Formula & Space group & Case & Functional & Remark & Result \\
\hline
V2TiO5 & Cmcm & - & HSE12 & - & highest spin moment of any atom 1.641 μB \\
WAl5 & P6322 & Cu substituting for W, 1 in 6 & PBEsol & - & substitution energy 1.81 eV \\
monoclinic AlGaIn8P6Sb4 & C2 & - & PET-MAD-S 1.6 (machine-learned potential) & - & G_Hill 27.26 GPa; E_VRH 70.45 GPa; largest normal-mode wavenumber at the simulation cell's Brillouin-zone center 351.0 1/cm; formation energy referenced to the Imm2 phases of In4AlP3Sb2 and In4GaP3Sb2 0.340 meV atom⁻¹; Hill-averaged Poisson ratio 0.292; Vickers hardness (empirical model) 4.116 GPa \\
trigonal Hf2S8SnTi & P3m1 & neutral missing S atom (site 8 of 8), 36-atom cell & rVV10 & doubtful & M_tot per cell 0.118 μB; highest spin moment of any atom 0.013 μB \\
monoclinic H3ILiN & P21 & Ni at the Li position, 1 in 12 & r²SCAN+D3(BJ) & - & M_tot per cell 1 μB; highest spin moment of any atom 0.889 μB \\
monoclinic H2INa & P21/m & Ca at the Na position, 25% Ca & LDA & doubtful & M_tot per cell 0.339 μB; highest spin moment of any atom 0.037 μB \\
rhombohedral C5Ta2Ti3 & R-3m & - & HSE06 & - & DOS within ~0.4 eV of E_F 0.201 states/eV per atom \\
tetragonal In4Mg9 & I4/m & Au at the Mg position (site 3 of 3), 1 in 27 & r2SCAN & - & substitution energy -0.65 eV \\
CuC3NH4I & - & neutral N-on-C antisite (next to 1 H) in a sheet, 40-atom cell & PBEsol & - & M_tot per cell 1 μB; highest spin moment of any atom 0.198 μB \\
TiMo3Se2Te6 & P3m1 & - & HSE06 & - & DOS within ~0.4 eV of E_F 0.128 states/eV per atom \\
trigonal Ag2As2CaSr & P-3m1 & - & HSE06 & - & calculated width of the largest electronic gap close to E_F 0.387 eV; calculated gap between the highest occupied and lowest unoccupied levels 0.387 eV \\
monoclinic S7SeZr4 & Cm & isolated sheet, 2 layers & r2SCAN & - & CBM depth below vacuum 5.30 eV \\
(001)-oriented orthorhombic AsNiTi surface & Pnma & 10.6 Å film & r2SCAN & - & work function 3.87 eV \\
cubic AuPdTi6 & Pm-3 & Li at the Pd position, 1 in 4 & HSE06 & doubtful: it includes the strain energy of another functional's geometry & substitution energy 3.00 eV \\
MgPtZn & F-43m & - & HISS & - & calculated bandgap 0.00 eV \\
B4 magnesium selenide & - & C at the Se position, 1 in 24 & mBEEF & doubtful: differences from other cells or methods may come from unequal k-meshes, smearings or other settings & highest spin moment of any atom 0.725 μB \\
(11-20)-oriented trigonal AuCuPdSn2 surface & P3m1 & 8.8 Å film & AM05 & - & work function 4.31 eV \\
triclinic C24Mo13Si2Ti13 & P1 & far pair & HISS & doubtful: it includes the strain energy of another functional's geometry & pair interaction energy (negative = attractive) -1.612 eV \\
TaNbIn & I4mm & (100) surface, 3.5 Å film & r2SCAN & - & calculated bandgap 0.00 eV \\
tetragonal ScY2Zn & P4mm & Zr at the Y position (next to 1 Sc, 8 Y and 4 Zn), 1 in 16 & HSE06 & - & DOS within ~0.4 eV of E_F 0.897 states/eV per atom \\
LaYBi & P4/nmm & (100) surface, 6.9 Å film & r²SCAN+SOC & - & work function 3.12 eV \\
orthorhombic B4FeNi4Pd2Ru & Amm2 & - & r2SCAN & - & formation energy from the elements -0.08 eV atom⁻¹ \\
monoclinic Hf2S4Se2Zr & C2 & isolated sheet, 2 layers & HSEsol & - & calculated bandgap 1.59 eV \\
hexagonal AlCCrHf & P-6m2 & Sn at the Al position (next to 6 Al and 6 Cr), 1 in 8 & r2SCAN & - & DOS within ~0.4 eV of E_F 0.353 states/eV per atom; near-E_F spin polarization 15.20 %; M_tot per cell 15.13 μB; highest spin moment of any atom 2.013 μB \\
tetragonal IrLi4O5 & I4/m & - & PBEsol & - & DOS within ~0.4 eV of E_F 0.480 states/eV per atom; G_Hill 60.45 GPa; E_VRH 146.3 GPa; C11 98.87 GPa; C12 33.13 GPa; C13 83.66 GPa \\
HfTaC2 & P4/nmm & (001) surface, 9.0 Å film & r²SCAN+SOC & doubtful: it includes the strain energy of another functional's geometry & surface energy 1.81 J/m² \\
IrCu2 & P-3m1 & Ag substituting for Cu, 1 in 18 & LDA & - & DOS within ~0.4 eV of E_F 0.678 states/eV per atom \\
Ru3CoRh2Al6 & Cmmm & neutral Ru vacancy (site 1 of 2), 36-atom cell & r²SCAN+rVV10 & - & DOS within ~0.4 eV of E_F 0.399 states/eV per atom \\
Pt5AlSi & P4/mmm & neutral Si vacancy, 28-atom cell & TM & - & DOS within ~0.4 eV of E_F 0.640 states/eV per atom \\
chalcopyrite magnesium germanium diarsenide & - & - & HISS & - & calculated width of the largest electronic gap close to E_F 1.882 eV; calculated gap between the highest occupied and lowest unoccupied levels 1.882 eV \\
tetragonal Ca2NNiPt & P4/mmm & neutral missing Ni atom, 30-atom cell, from the pure elements & r2SCAN & doubtful & defect formation energy 1.59 eV \\
(110)-oriented triclinic Cu2LaNi surface & P-1 & 12.1 Å film & HSEsol & - & work function 3.02 eV \\